First-principles data

Q: What does SG4 give for KAlS2 (Ama2)?
A: The static dielectric constant ε0 is 10.7.

Task: estimate the WC result for BaZn2O3 (Immm).
Answer: ΔHf -2.11 eV per atom

Q: What does DFT (r2SCAN) give for ditungsten nitride (P63/mmc)?
A: The electrical resistivity at 300 K is 22.9 uOhm cm.
In experiments on W2N (β, Fm-3m), the resistivity is 71 μΩ cm (298 K).

Task: estimate the MS1 result for TaZnAl2 (P4/mmm).
Answer: theoretical bandgap 0.00 eV